First-principles data

We ran r²SCAN+rVV10 on manganese metasilicate (space group No. 148) (+0.8% (0001) biaxial strain) and found that its net spin moment is 0.00 μB/atom.
We ran HSE06+D3(BJ) on TaRe3S4Se4 (space group P3m1) and found that its net spin moment is 0.11 μB/atom.